DFT results

1. Ni5Ga2Si (I4/mmm), neutral Si-on-Ni antisite (next to 8 Ni and 4 Si), 32-atom cell, from the pure elements: BEEF-vdW (remark: doubtful: it includes the strain energy of another functional's geometry) E_form -0.08 eV
2. HfNbCN (P3m1), neutral Hf monovacancy (next to 6 N), 32-site supercell, all Δμ = 0 relative to the elemental phases: MACE-MPA-0 (machine-learned potential) E_form 3.01 eV
3. Sc₄In₂AlN₇ (Cm), neutral Sc monovacancy (site 4 of 4), 42-site supercell, all Δμ = 0 relative to the elemental phases: r²SCAN E_form 9.56 eV
4. NiMoF₆ (R-3), neutral Cu in an interstitial position, 32-site supercell, all Δμ = 0 relative to the elemental phases: AM05 (remark: doubtful: it includes the strain energy of another functional's geometry) E_form 2.50 eV
5. SnSSe (P6₃mc), neutral Se self-interstitial, 24-site supercell, all Δμ = 0 relative to the elemental phases: HSE06+D3(BJ) (remark: doubtful: it includes the strain energy of another functional's geometry) E_form 2.06 eV
6. SrCa₂LaRu (P4/mmm), neutral La monovacancy, 30-site supercell, all Δμ = 0 relative to the elemental phases: r2SCAN+SOC (remark: doubtful: it includes the strain energy of another functional's geometry) E_form 2.31 eV
7. Nb₃AlC₂N₂ (P3m1), neutral N-on-C antisite defect (site 1 of 2), 32-site supercell, all Δμ = 0 relative to the elemental phases: PET-OMAD-S (machine-learned potential) E_form -1.98 eV
8. Cd₂ZnSSe₂ (Pm), neutral Cd monovacancy (site 1 of 4), 48-site supercell, all Δμ = 0 relative to the elemental phases: optB88-vdW (remark: doubtful: it includes the strain energy of another functional's geometry) E_form 2.90 eV
9. SrCoSeO₆ (P312), neutral O monovacancy, 27-site supercell, all Δμ = 0 relative to the elemental phases: PBEsol E_form 1.89 eV
10. Mg₃Hf₂ (R-3m), neutral Hf monovacancy, Mg-rich limit, 35-atom supercell: r²SCAN E_form 2.67 eV
11. Zn2CdTe3 (Cmc21), neutral Zn vacancy, 36-atom cell, from the pure elements: LDA (remark: doubtful: it includes the strain energy of another functional's geometry) E_form 2.40 eV
12. ordered Hg₀.₅Zn₀.₅S (Pm), neutral S self-interstitial, 24-site supercell, all Δμ = 0 relative to the elemental phases: HSE06 (remark: doubtful: it includes the strain energy of another functional's geometry) E_form 2.13 eV
13. ordered Zr₀.₅Ti₁.₅N (Amm2), neutral N monovacancy (next to 5 Ti and 1 Zr), 24-site supercell, all Δμ = 0 relative to the elemental phases: BEEF-vdW (remark: doubtful: it includes the strain energy of another functional's geometry) E_form 3.98 eV
14. AlB2-type niobium diboride, neutral H in an interstitial position, Nb-rich limit, 24-atom supercell: AM05 (remark: doubtful: it includes the strain energy of another functional's geometry) E_form 2.07 eV
15. PdAu₂In (P4/mmm), neutral In monovacancy, 32-site supercell, all Δμ = 0 relative to the elemental phases: r²SCAN E_form 1.06 eV
16. CaPdAu (C2/m), neutral Ca monovacancy, 36-site supercell, all Δμ = 0 relative to the elemental phases: HSE06 (remark: doubtful: it includes the strain energy of another functional's geometry) E_form 1.31 eV
17. NbPt6Sn (P4/mmm), neutral Pt-on-Nb antisite, 32-atom cell, from the pure elements: PET-MAD-S 1.6 (machine-learned potential) E_form 2.16 eV
18. Mg4CdZnSe6 (P2/m), neutral Cd vacancy, 48-atom cell, from the pure elements: PET-OMAD-S+D3(BJ) (machine-learned potential) E_form 2.08 eV
19. Ga₇P₃As₂Sb₂ (P1), neutral Sb monovacancy (site 2 of 2), 28-site supercell, all Δμ = 0 relative to the elemental phases: r2SCAN+D3(BJ)-ATM+SOC (remark: doubtful: it includes the strain energy of another functional's geometry) E_form 2.94 eV
20. ScNiNO (Pmmm), neutral Sc monovacancy, 32-site supercell, all Δμ = 0 relative to the elemental phases: PBEsol E_form 8.34 eV
21. Ag₅Al (Cmmm), neutral Ag monovacancy (site 2 of 3), Ag-rich limit, 36-atom supercell: HSE06 (remark: doubtful: it includes the strain energy of another functional's geometry) E_form 0.75 eV
22. VNbO₄ (P-6m2), neutral O monovacancy (4-fold site), 24-site supercell, all Δμ = 0 relative to the elemental phases: LDA (remark: doubtful: it includes the strain energy of another functional's geometry) E_form 2.30 eV
23. Li₂MgZnN₂ (R3m), neutral Li-on-Mg antisite defect, 24-site supercell, all Δμ = 0 relative to the elemental phases: MACE-MPA-0 (machine-learned potential) E_form 1.07 eV
24. Ru3Co (P-6m2), neutral C interstitial, 36-atom cell, Co-rich: PET-OMat-S (machine-learned potential) E_form 0.69 eV